Calculated properties

Calculations on bixbyite Y2O3 with r²SCAN+rVV10 yield a density ρ of 5.06 g/cm^3, an energy relative to competing phases of -544 meV atom⁻¹ and a cohesive energy of the solid of 7.37 eV per atom. When it is measured, the density is 5.01 g/cm³ (theoretical density) and the cohesive energy is 6.92 eV per atom.

Calculations on Mg4FeO5 (space group I4/m) with r²SCAN+U yield a density ρ of 4.07 g/cm^3 and an energy relative to competing phases of 8 meV atom⁻¹.